DFT results

The reaction ZrCl3* + F* + SiCl4(g) → ZrCl4* + SiFCl3(g) at the added Zr atom (originally bonded to 6 F) on β-ZrF4(100) with one added ZrF4 unit (1.54 nm² cell) was studied in rev-vdW-DF2//r2SCAN+rVV10 (remark: not checked against measurements; a state may be metastable), where its energy of reaction for ligand uptake equals -0.11 eV.
The reaction Sc(acac)* + Hacac(g) → Sc(acac)2* + H* (on O) at a top Sc atom (originally bonded to 5 O) on bare bixbyite Sc2O3(111) (1.67 nm² cell) was studied in r2SCAN+rVV10 (remark: not checked against measurements; a state may be metastable), where its energy of reaction for ligand uptake equals -1.77 eV.
The reaction NiCl* + F* + SiCl4(g) → NiCl2* + SiFCl3(g) at a top Ni atom (originally bonded to 5 F) on NiF2 surface with (110) orientation (1.20 nm² cell) was studied in r2SCAN+rVV10 (remark: not checked against measurements; a state may be metastable), where its energy of reaction for ligand uptake equals -0.60 eV.
Within RPBE//r2SCAN+rVV10, the reaction Hf(acac)3* + F* + Hacac(g) → Hf(acac)4* + HF(g) at a top Hf atom (originally bonded to 6 F) on amorphous form of HfF4 (1.39 nm² cell) (remark: not checked against measurements; a state may be metastable; crowded by its periodic images; includes a rearrangement of the surface; one site of one small amorphous model) is found to have an energy of reaction for ligand uptake of 0.97 eV.
Within r2SCAN+rVV10, the reaction Mg* + Cl* + CF3COOH(g) → Mg(CF3COO)* + HCl(g) at a top Mg atom (originally bonded to 5 Cl) on MgCl2(10-14) (1.56 nm² cell) (remark: not checked against measurements) is found to have an energy of reaction for ligand uptake of -0.23 eV.
Within ωB97M-V//r2SCAN+rVV10, the reaction Ga* + F* + CH3COOH(g) → Ga(CH3COO)* + HF(g) at a top Ga atom (originally bonded to 3 F and 2 O) on fluorinated β-Ga2O3(010) with 11.6×10¹⁴ F/cm² (1.37 nm² cell) (remark: not checked against measurements; the surface is metastable, as it has a lower form) is found to have an energy of reaction for ligand uptake of -1.19 eV.
The reaction In* + NH3(g) → In(NH3)* at a top In atom (originally bonded to 3 O and 3 F) on F-terminated bixbyite In2O3(111) (3.4 F nm⁻²) (1.78 nm² cell) was studied in HSE06-D3(BJ)//r2SCAN+rVV10 (remark: not checked against measurements; a state may be metastable), where its energy of reaction for ligand uptake equals -0.80 eV.
Within r2SCAN+rVV10, the reaction HfCl3* + F* + SiCl4(g) → HfCl4* + SiFCl3(g) at a top Hf atom (originally bonded to already come out onto the surface, 6.3 Å from its site, and has 6 F) on fluorinated m-HfO2(-111) with 18.3 F/nm² (in a rebuilt form of the surface, 1.31 nm² cell) (remark: not checked against measurements; a state may be metastable; includes a rearrangement of the surface; the surface has many rebuilt forms, and lower ones may exist; the surface is metastable, as it has a lower form) is found to have an energy of reaction for ligand uptake of -0.07 eV.
Within HSE06-D3(BJ)//r2SCAN+rVV10, the reaction Al* + F* + HBr(g) → AlBr* + HF(g) at a top Al atom (originally bonded to 3 O and 3 F) on fluorinated alpha-Al2O3(0001), 15.3 F/nm² (1.37 nm² cell) (remark: not checked against measurements) is found to have an energy of reaction for ligand uptake of 1.17 eV.
The reaction Cu* + Cl* + NH3(g) → Cu(NH2)* + HCl(g) at a top Cu atom (originally bonded to 3 Cl) on CuCl surface with (110) orientation (1.60 nm² cell) was studied in rev-vdW-DF2//r2SCAN+rVV10 (remark: not checked against measurements; the whole slab distorted, so it may not be the real surface), where its energy of reaction for ligand uptake equals 0.69 eV.
Within RPBE//r2SCAN+rVV10, the reaction Al(NMe2)2* + F* + HNMe2(g) → Al(NMe2)3* + HF(g) at a top Al atom (originally bonded to 5 F) on α-AlF3(01-12) at its fivefold site (1.92 nm² cell) (remark: not checked against measurements; a state may be metastable) is found to have an energy of reaction for ligand uptake of 1.91 eV.
Within RPBE//r2SCAN+rVV10, the reaction Sn(CH3)3* + F* + CH4(g) → Sn(CH3)4* + HF(g) at a top Sn atom (originally bonded to 5 O and 1 F) on fluorinated (110) surface of rutile SnO2 bearing 9.3 F atoms per nm² (1.29 nm² cell) (remark: not checked against measurements; a state may be metastable; sensitive to the slab's thickness; the last uptake includes an O atom's return to its site) is found to have an energy of reaction for ligand uptake of 2.28 eV.